Calculated properties

An Y–W defect pair (Y(Zr)–W(Hf)) in HfZrO4 (HZO) (space group Pc, #7) (polar orthorhombic phase, Hf and Zr in alternate (001) planes, charge -1, spin 1, about C1 symmetry, nucleus: W with 7 O at 1.96 to 2.28 Å, part of the defect and with the most spin) was studied in r2SCAN on HSE06 geometries (remark: transition-metal guests' couplings missed their lab check; the orbital term is left out, and may be large; the isotropic part lacks core polarization; in a test radical the isotropic part was over 25% off the all-electron value), where its axial ¹⁸³W hyperfine coupling b (A∥ = a + 2b) equals 8.45 MHz.